First-principles data

- BiSbCr₂O₆ (R3): DFT-PBE formation energy -1.4 eV/atom